formula, symmetry, system, functional, remark, result
CoSi, P213, "randomly placed Ge atoms on Si sites, 3.1 per 100 lattice sites, or 6% of the Si sites", r²SCAN on PBEsol geometries, -, rough proportion of the projected density of states (PDOS) at the Fermi energy due to cobalt 97 %; rough proportion of the projected density of states (PDOS) at the Fermi energy due to silicon 2 %; rough proportion of the projected density of states (PDOS) at the Fermi energy due to germanium 1 %
InGaZnO4, P2/m, "Si on Ga's site next to interstitial O, Ga and Zn ordered in rows, charge 0, spin 1/2, about C1 symmetry, nucleus: Zn with 5 O at 2.00 to 2.28 Å, 2.36 Å from the atom with the most spin", r²SCAN on HSE06 geometries, this charge is never the stable one; the isotropic part lacks core polarization, ⁶⁷Zn Fermi contact parameter a -9.53 MHz; b(⁶⁷Zn) (hyperfine convention A∥ = a + 2b) 1.98 MHz
3C-SiC (F-43m) with B on 3.12% of the Si sites (1.5×10²¹ cm⁻³), -, "periodic array of neutral dopants, at the undoped r2SCAN lattice, no spin-orbit coupling", r2SCAN meta-GGA, not checked against measurements, EV − EF (undoped host with the same number of holes in jellium) 0.158 eV
Nb segregated at the Σ9 (114)[1-10] symmetric tilt grain boundary in bcc Mo, -, "one solute per 0.84 nm² of GB, occupying the Mo site that is most compressed", r2SCAN meta-GGA, this method missed its lab check, E_seg vs. substitutional solute in bulk Mo (E_seg < 0: segregation favored) 0.54 eV